Crystal, System, Functional, Remark, Result
isolated system of one neutral niobium atom and one neutral molybdenum atom, for the lowest-energy unrestricted determinant found, scalar-relativistic ωB97M-V, unlike r2SCAN's, net number of unpaired spins at a separation of 0.4 Å 3
isolated system of one neutral chromium atom and one neutral lanthanum atom, for the lowest-energy unrestricted determinant found, scalar-relativistic r²SCAN, "spin-contaminated, so the true ground state's may differ", net number of unpaired spins at a separation of 0.4 Å 1; net number of unpaired spins at a separation of 2 Å 3; net number of unpaired spins at a separation of 2.2 Å 3
isolated system of one neutral tin atom and one neutral mercury atom, for the lowest-energy unrestricted determinant found, scalar-relativistic r²SCAN, -, net number of unpaired spins at a separation of 0.4 Å 2; net number of unpaired spins at a separation of 0.45 Å 0.00; net number of unpaired spins at a separation of 0.5 Å 0.00; net number of unpaired spins at a separation of 0.6 Å 2; net number of unpaired spins at a separation of 0.7 Å 0.00; net number of unpaired spins at a separation of 0.8 Å 0.00
isolated system of one neutral indium atom and one neutral mercury atom, for the lowest-energy unrestricted determinant found, scalar-relativistic Hartree-Fock, unlike r2SCAN's, net number of unpaired spins at a separation of 0.6 Å 3; net number of unpaired spins at a separation of 1.5 Å 3; net number of unpaired spins at a separation of 1.6 Å 3
isolated system of one neutral calcium atom and one neutral krypton atom, for the lowest-energy unrestricted determinant found, scalar-relativistic Hartree-Fock, unlike r2SCAN's, net number of unpaired spins at a separation of 0.4 Å 2; net number of unpaired spins at a separation of 0.9 Å 4
isolated system of one neutral carbon atom and one neutral niobium atom, for the lowest-energy unrestricted determinant found, scalar-relativistic LDA, unlike r2SCAN's, net number of unpaired spins at a separation of 0.4 Å 1; net number of unpaired spins at a separation of 0.45 Å 1; net number of unpaired spins at a separation of 0.5 Å 1
isolated system of one neutral hydrogen atom and one neutral ruthenium atom, for the lowest-energy unrestricted determinant found, scalar-relativistic r²SCAN, -, net number of unpaired spins at a separation of 0.25 Å 3; net number of unpaired spins at a separation of 0.3 Å 3; net number of unpaired spins at a separation of 0.35 Å 3; net number of unpaired spins at a separation of 0.4 Å 3; net number of unpaired spins at a separation of 0.45 Å 3; net number of unpaired spins at a separation of 0.5 Å 3
isolated system of one neutral tellurium atom and one neutral thallium atom, for the lowest-energy unrestricted determinant found, scalar-relativistic ωB97M-V, unlike r2SCAN's, net number of unpaired spins at a separation of 0.6 Å 3
isolated system of one neutral lithium atom and one neutral chromium atom, for the lowest-energy unrestricted determinant found, scalar-relativistic r²SCAN, -, net number of unpaired spins at a separation of 1.3 Å 5; net number of unpaired spins at a separation of 1.4 Å 5; net number of unpaired spins at a separation of 1.5 Å 5; net number of unpaired spins at a separation of 1.6 Å 5; net number of unpaired spins at a separation of 1.8 Å 5; net number of unpaired spins at a separation of 2 Å 5
an isolated pair of neutral Na and Hg atoms, "lowest electronic state found, spin-unrestricted", scalar-relativistic r²SCAN, -, net number of unpaired spins at a separation of 0.6 Å 1; net number of unpaired spins at a separation of 0.7 Å 1; net number of unpaired spins at a separation of 0.8 Å 3; net number of unpaired spins at a separation of 0.9 Å 3; net number of unpaired spins at a separation of 1 Å 3; net number of unpaired spins at a separation of 1.1 Å 3
isolated system of one neutral tin atom and one neutral lutetium atom, for the lowest-energy unrestricted determinant found, scalar-relativistic r²SCAN, -, net number of unpaired spins at a separation of 0.9 Å 3; net number of unpaired spins at a separation of 1 Å 3; net number of unpaired spins at a separation of 1.1 Å 1; net number of unpaired spins at a separation of 1.2 Å 1; net number of unpaired spins at a separation of 1.3 Å 1; net number of unpaired spins at a separation of 1.4 Å 1
isolated system of one neutral helium atom and one neutral niobium atom, for the lowest-energy unrestricted determinant found, scalar-relativistic r²SCAN, -, net number of unpaired spins at a separation of 0.7 Å 5; net number of unpaired spins at a separation of 0.8 Å 5; net number of unpaired spins at a separation of 0.9 Å 5; net number of unpaired spins at a separation of 1 Å 5; net number of unpaired spins at a separation of 1.1 Å 5; net number of unpaired spins at a separation of 1.2 Å 5
isolated system of one neutral tungsten atom and one neutral lead atom, for the lowest-energy unrestricted determinant found, scalar-relativistic MP2, unlike r2SCAN's, net number of unpaired spins at a separation of 1.2 Å 0.00; net number of unpaired spins at a separation of 2.2 Å 2
isolated system of one neutral fluorine atom and one neutral hafnium atom, for the lowest-energy unrestricted determinant found, scalar-relativistic MP2, unlike r2SCAN's, net number of unpaired spins at a separation of 0.8 Å 3
an isolated pair of neutral Nb and Ag atoms, "lowest electronic state found, spin-unrestricted", scalar-relativistic r²SCAN, "spin-contaminated, so the true ground state's may differ", net number of unpaired spins at a separation of 0.45 Å 2
isolated system of one neutral silicon atom and one neutral titanium atom, for the lowest-energy unrestricted determinant found, scalar-relativistic r²SCAN, -, net number of unpaired spins at a separation of 0.5 Å 2; net number of unpaired spins at a separation of 0.6 Å 2; net number of unpaired spins at a separation of 0.7 Å 2; net number of unpaired spins at a separation of 0.8 Å 4; net number of unpaired spins at a separation of 1 Å 2; net number of unpaired spins at a separation of 1.1 Å 2
isolated system of one neutral zirconium atom and one neutral technetium atom, for the lowest-energy unrestricted determinant found, scalar-relativistic Hartree-Fock, unlike r2SCAN's, net number of unpaired spins at a separation of 0.4 Å 3; net number of unpaired spins at a separation of 0.45 Å 3
isolated system of one neutral lithium atom and one neutral tantalum atom, for the lowest-energy unrestricted determinant found, scalar-relativistic r²SCAN, -, net number of unpaired spins at a separation of 1.6 Å 4; net number of unpaired spins at a separation of 1.8 Å 4; net number of unpaired spins at a separation of 2 Å 4; net number of unpaired spins at a separation of 2.2 Å 4
isolated system of one neutral cesium atom and one neutral iridium atom, for the lowest-energy unrestricted determinant found, scalar-relativistic LDA, unlike r2SCAN's, net number of unpaired spins at a separation of 2.2 Å 0.00
an isolated pair of neutral Al and Ga atoms, "lowest electronic state found, spin-unrestricted", scalar-relativistic r²SCAN, -, net number of unpaired spins at a separation of 0.2 Å 2; net number of unpaired spins at a separation of 0.25 Å 0.00; net number of unpaired spins at a separation of 0.3 Å 0.00; net number of unpaired spins at a separation of 0.35 Å 0.00; net number of unpaired spins at a separation of 0.4 Å 0.00; net number of unpaired spins at a separation of 0.45 Å 0.00
isolated system of one neutral boron atom and one neutral technetium atom, for the lowest-energy unrestricted determinant found, scalar-relativistic r²SCAN, -, net number of unpaired spins at a separation of 0.9 Å 2; net number of unpaired spins at a separation of 1 Å 2; net number of unpaired spins at a separation of 1.1 Å 2; net number of unpaired spins at a separation of 1.2 Å 2; net number of unpaired spins at a separation of 1.3 Å 2
an isolated pair of neutral Ti and Hf atoms, "lowest electronic state found, spin-unrestricted", scalar-relativistic r²SCAN, "spin-contaminated, so the true ground state's may differ", net number of unpaired spins at a separation of 1.3 Å 0.00; net number of unpaired spins at a separation of 1.4 Å 0.00; net number of unpaired spins at a separation of 1.5 Å 0.00; net number of unpaired spins at a separation of 1.6 Å 0.00
an isolated pair of neutral B and Nb atoms, "lowest electronic state found, spin-unrestricted", scalar-relativistic r²SCAN, "spin-contaminated, so the true ground state's may differ", net number of unpaired spins at a separation of 0.7 Å 0.00; net number of unpaired spins at a separation of 0.8 Å 0.00; net number of unpaired spins at a separation of 0.9 Å 0.00
isolated system of one neutral potassium atom and one neutral iron atom, for the lowest-energy unrestricted determinant found, scalar-relativistic r²SCAN, -, net number of unpaired spins at a separation of 0.2 Å 1; net number of unpaired spins at a separation of 0.25 Å 1; net number of unpaired spins at a separation of 0.3 Å 1; net number of unpaired spins at a separation of 0.35 Å 1; net number of unpaired spins at a separation of 0.4 Å 1; net number of unpaired spins at a separation of 0.45 Å 1
isolated system of one neutral krypton atom and one neutral cadmium atom, for the lowest-energy unrestricted determinant found, scalar-relativistic CCSD(T), unlike r2SCAN's, net number of unpaired spins at a separation of 0.45 Å 2; net number of unpaired spins at a separation of 0.6 Å 0.00; net number of unpaired spins at a separation of 0.7 Å 0.00
isolated system of one neutral barium atom and one neutral lutetium atom, for the lowest-energy unrestricted determinant found, scalar-relativistic r²SCAN, -, net number of unpaired spins at a separation of 0.4 Å 1; net number of unpaired spins at a separation of 0.45 Å 1; net number of unpaired spins at a separation of 0.7 Å 1; net number of unpaired spins at a separation of 0.8 Å 1; net number of unpaired spins at a separation of 0.9 Å 1; net number of unpaired spins at a separation of 1 Å 1
an isolated pair of neutral Nb and Te atoms, "lowest electronic state found, spin-unrestricted", scalar-relativistic r²SCAN, -, net number of unpaired spins at a separation of 0.8 Å 1; net number of unpaired spins at a separation of 0.9 Å 1; net number of unpaired spins at a separation of 1 Å 1; net number of unpaired spins at a separation of 1.1 Å 1; net number of unpaired spins at a separation of 1.2 Å 1; net number of unpaired spins at a separation of 1.3 Å 1
isolated system of one neutral phosphorus atom and one neutral nickel atom, for the lowest-energy unrestricted determinant found, scalar-relativistic CCSD(T), unlike r2SCAN's, net number of unpaired spins at a separation of 0.35 Å 3; net number of unpaired spins at a separation of 0.8 Å 1
an isolated pair of neutral P and Ru atoms, "lowest electronic state found, spin-unrestricted", scalar-relativistic ωB97M-V, unlike r2SCAN's, net number of unpaired spins at a separation of 0.6 Å 1; net number of unpaired spins at a separation of 0.7 Å 1; net number of unpaired spins at a separation of 2 Å 1
an isolated pair of neutral Ne and Ca atoms, "lowest electronic state found, spin-unrestricted", scalar-relativistic r²SCAN, -, net number of unpaired spins at a separation of 1.6 Å 0.00; net number of unpaired spins at a separation of 1.8 Å 0.00; net number of unpaired spins at a separation of 2 Å 0.00; net number of unpaired spins at a separation of 2.2 Å 0.00; net number of unpaired spins at a separation of 2.4 Å 0.00; net number of unpaired spins at a separation of 2.6 Å 0.00
isolated system of one neutral lithium atom and one neutral nitrogen atom, for the lowest-energy unrestricted determinant found, scalar-relativistic r²SCAN, -, net number of unpaired spins at a separation of 0.25 Å 0.00; net number of unpaired spins at a separation of 0.3 Å 0.00; net number of unpaired spins at a separation of 0.35 Å 0.00; net number of unpaired spins at a separation of 0.4 Å 0.00; net number of unpaired spins at a separation of 0.45 Å 0.00; net number of unpaired spins at a separation of 0.5 Å 0.00
isolated system of one neutral boron atom and one neutral cesium atom, for the lowest-energy unrestricted determinant found, scalar-relativistic r²SCAN, "spin-contaminated, so the true ground state's may differ", net number of unpaired spins at a separation of 0.5 Å 2